Simulation summary

According to TM, Bi₂IrZr₆ [P6̄2m, no. 189] has an average volume per atom of 22.2 Å³/atom.

According to HSE06, AlBN<sub>2</sub> [Pc] has an average volume per atom of 8.9 Å³/atom.

According to r²SCAN, Ca<sub>2</sub>LaPt<sub>2</sub> [I4/mmm] has an average volume per atom of 25.6 Å³/atom.

According to MACE-MPA-0 (machine-learned potential), Ca<sub>3</sub>As<sub>2</sub>P [P-62m] has an average volume per atom of 25.7 Å³/atom.

According to r²SCAN, Ni3AuZn2 [P4/mmm] has an average volume per atom of 12.4 Å³/atom.

According to MACE-MPA-0 (machine-learned potential), La<sub>2</sub>FeAlC [P4/mmm] has an average volume per atom of 21.2 Å³/atom.

According to r²SCAN, Zr<sub>2</sub>Zn<sub>3</sub>Sn<sub>3</sub> [Pmmm] has an average volume per atom of 19.7 Å³/atom.

At the HSE06 level, NbMo<sub>3</sub>WAl [Cm] shows an average volume per atom of 15.8 Å³/atom.

According to PBEsol, BaV<sub>2</sub>MoO<sub>8</sub> [C2/m] has an average volume per atom of 15.6 Å³/atom.

According to PET-OMAD-S (machine-learned potential), Zr<sub>4</sub>N<sub>4</sub>TeSe [C2/m] has an average volume per atom of 15.7 Å³/atom.

At the r²SCAN level, Rb2VCl4Br2 [I4/mmm] shows an average volume per atom of 28.9 Å³/atom.

At the MACE-MPA-0 (machine-learned potential) level, Ta<sub>3</sub>Si<sub>4</sub> [I4/mmm] shows an average volume per atom of 15.3 Å³/atom.

At the PBEsol level, Ba<sub>4</sub>AsSe<sub>2</sub> [Cmcm] shows an average volume per atom of 37.3 Å³/atom.

According to PBEsol, YMoN<sub>3</sub> [P2<sub>1</sub>/m] has an average volume per atom of 15.1 Å³/atom.

According to EAM (force field), Ag5Al6 [C2/m] has an average volume per atom of 16.7 Å³/atom.

According to r²SCAN, Au<sub>8</sub>Zn<sub>2</sub>Sn [C2/m] has an average volume per atom of 17.6 Å³/atom.

According to r²SCAN, ScZrRuIr [Imm2] has an average volume per atom of 17.0 Å³/atom.

According to HSE06, HfPdCu [P4/mmm] has an average volume per atom of 16.1 Å³/atom.

According to r²SCAN, CoPt<sub>2</sub>Ni [P4/mmm] has an average volume per atom of 13.2 Å³/atom.

According to PBEsol, Ti<sub>3</sub>Ni<sub>4</sub>Ge<sub>2</sub>Si<sub>2</sub> [Immm] has an average volume per atom of 13.0 Å³/atom.

According to r²SCAN+SOC, HfZrMoIr [F-43m] has an average volume per atom of 17.7 Å³/atom.

According to r²SCAN, Zr<sub>3</sub>Rh<sub>2</sub>NiGa<sub>3</sub> [P-62m] has an average volume per atom of 16.5 Å³/atom.

According to r²SCAN, TaNb<sub>3</sub>Ru<sub>2</sub> [Amm2] has an average volume per atom of 16.5 Å³/atom.

According to rev-vdW-DF2, Hf<sub>2</sub>ZrTi<sub>2</sub>S<sub>10</sub> [C2/m] has an average volume per atom of 20.8 Å³/atom.